{"compound": "FrCdCl3", "space_group": "Pm-3m", "system": "+0.75% shear strain between [110] and [001]", "method": "DD-RSH-CAM", "calculated Eg [eV]": 4.79}
{"compound": "tetragonal Li₄Hf₂ZnIn₅", "space_group": "I4/mmm, no. 139", "method": "DFT (PBEsol)", "DOS within ~0.4 eV of EF [states/eV per atom]": 0.367, "G_VRH [GPa]": 34.42, "VRH Young's modulus [GPa]": 85.88, "maximum phonon frequency at Γ (simulation cell) [cm-1]": 374.9, "mixing enthalpy with respect to P4/mmm Li₂HfZn₃ and P4/mmm Li₂HfIn₃ [meV per atom]": 3.518, "νH": 0.247}
{"compound": "CsNa2LaCl6", "space_group": "R3", "method": "DFT (PBEsol)", "remark": "doubtful", "electron effective mass [m0]": 8.05}
{"compound": "hexagonal Hf₆NiGe₂", "space_group": "P-62m, no. 189", "method": "PET-OMat-S (machine-learned potential)", "G_VRH [GPa]": 62.31, "VRH Young's modulus [GPa]": 160.6, "elastic stiffness coefficient c11 [GPa]": 213.1, "elastic stiffness coefficient c12 [GPa]": 84.77, "elastic stiffness coefficient c13 [GPa]": 97.54, "elastic stiffness coefficient c33 [GPa]": 161.5}
{"compound": "tetragonal potassium lithium tungstate", "space_group": "I-4, no. 82", "method": "DFT (PBEsol)", "remark": "doubtful: two programs disagree under PBEsol", "electron effective mass [m0]": 2.09}
{"compound": "1T-titanium(IV) selenide", "space_group": "P-3m1, no. 164", "method": "DFT-LDA", "remark": "without LO-TO splitting", "top zone-centre optical mode [cm-1]": 316}
{"compound": "rhombohedral CuTaO₃", "space_group": "R-3, no. 148", "method": "mTASK", "electron effective mass [m0]": 1.82}
{"compound": "monoclinic ordered Mg₀.₄Cd₀.₂Hg₀.₂Zn₀.₂S", "space_group": "Cm, no. 8", "method": "HSE06 hybrid DFT", "calculated lowest direct bandgap [eV]": 2.600}
{"compound": "NaScCuAgCl6", "space_group": "R3", "method": "HSE06 hybrid DFT", "formation enthalpy [eV per atom]": -1.57}
{"compound": "MgZn4Se4Te", "space_group": "Imm2", "method": "PET-MAD-S 1.6 (machine-learned potential)", "lowest ω_opt(Γ) (< 0 if imaginary) [cm-1]": 43.79, "average κL at 300 K [W/mK]": 11.67, "Tr(κL)/3 at 300 K with zero isotopic mass variance [W/mK]": 12.25}
{"compound": "hexagonal KBeAs", "space_group": "P-6m2, no. 187", "method": "HSE06 hybrid DFT", "incompressibility [GPa]": 43}
{"compound": "cubic TaCr", "space_group": "Pm-3m, no. 221", "method": "DFT (PBEsol)", "remark": "without LO-TO splitting", "top zone-centre optical mode [cm-1]": 260}
{"compound": "In3Cr2NiO6", "space_group": "C2/m", "method": "r2SCAN meta-GGA", "remark": "not the ground state", "calculated density [g/cc]": 6.687, "average nearest-neighbor distance ⟨dNN⟩ [angstrom]": 2.044, "a-axis lattice constant [angstrom]": 5.179, "b-axis length [angstrom]": 8.962, "lattice parameter c [angstrom]": 6.677, "interaxial angle β in the conventional cell [degrees]": 104.9}
{"compound": "tetragonal In₂SbTe", "space_group": "P4/mmm, no. 123", "method": "MS2", "calculated Eg [eV]": 0.00}
{"compound": "cubic In₃VSe₄", "space_group": "I-43m, no. 217", "method": "DD-r2SCANH", "calculated Eg [eV]": 2.01}
{"compound": "cubic TiAg", "space_group": "Pm-3m, no. 221", "method": "optB86b-vdW", "DOS within ~0.2 eV of EF [states/eV per atom]": 0.986, "average vF [10⁵ m/s]": 2.868, "spin polarisation of the electronic states near the Fermi level [%]": -0.22, "highest spin moment of any atom [μ_B]": 0.696}